* non-crystalline InGaZnO₄ formed by cooling at 3 kelvin per picosecond, O atom (bonded to 1 In, 1 Ga and 1 Zn at 1.78 to 2.11 Å), defect-free quenched configuration #8: LAK on r2SCAN geometries (remark: such values missed their lab check; a learned potential made the glass) quadrupole coupling C_Q of ¹⁷O -4.42 MHz
* clean Si(001)-(2×1) with one top-layer C neighbour that is not bonded to the reaction site, at the nearest like site, reaction BH3(g) → BH2* + H* (dissociative adsorption) at the two atoms of one dimer (bare Si and bare Si), 2.36 nm² simulation cell: HSE06-D3(BJ)//r2SCAN+rVV10 (remark: not checked against measurements) adsorption energy before reaction (negative if bound) -2.15 eV, reaction energy (from the separated reactants to the product) -2.10 eV